Hg on Si's site in 4H-SiC (P63mc) (4H polytype, charge -1, spin 1/2, on the hexagonal site of Si, about C1 symmetry, nucleus: C with 4 Si at 1.88 to 1.89 Å, 2.87 Å from the atom with the most spin) was studied in r2SCAN on HSE06 geometries (remark: in a test radical the isotropic part was over 25% off the all-electron value), where its ¹³C isotropic hyperfine parameter a<sub>iso</sub> equals 18.6 MHz and its dipolar part of the ¹³C hyperfine interaction, (A∥ − A<sub>iso</sub>)/2 equals 8.22 MHz.